[HSE06 hybrid DFT] AuZn5 in P-62m (remark: doubtful: it includes the strain energy of another functional's geometry): E_form = -0.1 eV atom⁻¹
[PET-MAD-S 1.6 (machine-learned potential)] BaBeHP in P3m1: E_form = -0.8 eV atom⁻¹
[MACE-MPA-0 (machine-learned potential)] V8Co in I4/mmm: E_form = -0.1 eV atom⁻¹
[r2SCAN meta-GGA] V5Cr6MoGe4 in C2: E_form = -0.2 eV atom⁻¹
[rVV10] I3Ni in R-3: E_form = -0.5 eV atom⁻¹
[DFT (PBEsol)] C4HfTa4 in I4/m: E_form = -0.7 eV atom⁻¹
[r2SCAN+rVV10] Ag3AlO6Sc2 in C2/m (remark: doubtful: it includes the strain energy of another functional's geometry): E_form = -2.4 eV atom⁻¹
[DFT (PBEsol)] C3Co6In2MgRu3 in C2/m: E_form = 0.0 eV atom⁻¹
[rVV10] AlB7N4P4 in Cm, two-dimensional (2D) nanosheet, 1-layer-thick film: E_form = -0.3 eV atom⁻¹
[rVV10] HfSe5TeVZr in P1: E_form = -1.0 eV atom⁻¹
[HSE06 hybrid DFT] Ti4Al5 in I4/mmm (remark: doubtful: it includes the strain energy of another functional's geometry): E_form = -0.4 eV atom⁻¹
[DFT-LDA] Al5AsP3Sb in Cm (remark: doubtful: it includes the strain energy of another functional's geometry): E_form = -0.5 eV atom⁻¹
[r2SCAN meta-GGA] HfSnZr in P4/nmm: E_form = -0.5 eV atom⁻¹
[rVV10] Bi5S2SbTe7 in Cm, two-dimensional (2D) nanosheet, 1-layer-thick film: E_form = -0.2 eV atom⁻¹
[BEEF-vdW] AgCu3In4Mg4Zr4 in P-43m (remark: doubtful: it includes the strain energy of another functional's geometry): E_form = -0.1 eV atom⁻¹
[r2SCAN+D3(BJ)] Ga8Se3Te5 in Pm: E_form = -0.5 eV atom⁻¹
[r2SCAN+rVV10] VW8 in I4/mmm: E_form = 0.0 eV atom⁻¹
[r2SCAN meta-GGA] Ge2Hf3Ni2Si2Zr in Cm: E_form = -0.9 eV atom⁻¹
[PET-OMAD-S (machine-learned potential)] LaCuIn3 in I4mm: E_form = -0.4 eV atom⁻¹
[DFT (PBEsol)] NiRu3Y4 in I4/mmm: E_form = -0.3 eV atom⁻¹
[HSE06 hybrid DFT] TaCo5 in Cmmm (remark: doubtful: it includes the strain energy of another functional's geometry): E_form = 0.0 eV atom⁻¹
[HSE06 hybrid DFT] As4Pd3PtZr3 in Cm: E_form = -1.0 eV atom⁻¹
[HSE06 hybrid DFT] Ni2SnY2 in Immm (remark: doubtful: it includes the strain energy of another functional's geometry): E_form = -0.6 eV atom⁻¹
[vdW-DF2] LuO4P4Y3Zn4 in Pm (remark: doubtful: it includes the strain energy of another functional's geometry): E_form = -2.0 eV atom⁻¹
[r2SCAN meta-GGA] CSc2Sn2Y2 in I4/mmm: E_form = -1.0 eV atom⁻¹
[r2SCAN meta-GGA] CaSrTe4 in P4/nbm: E_form = -1.3 eV atom⁻¹
[PET-OMat-S (machine-learned potential)] Ca2PtAs2 in C2/m: E_form = -1.0 eV atom⁻¹
[r2SCAN meta-GGA] AlCuFe in P4/nmm: E_form = -0.2 eV atom⁻¹
[DFT (PBEsol)] Au4CuGa2Sr in R-3m: E_form = -0.3 eV atom⁻¹
[AM05] CdSnO3 in R3c (remark: doubtful: it includes the strain energy of another functional's geometry): E_form = -1.4 eV atom⁻¹
[vdW-DF-C09] HfPt2S3Se3 in Cm (remark: doubtful: it includes the strain energy of another functional's geometry): E_form = -0.7 eV atom⁻¹
[rev-vdW-DF2] Sb3AsSe6 in P21/m (remark: doubtful: it includes the strain energy of another functional's geometry): E_form = -0.2 eV atom⁻¹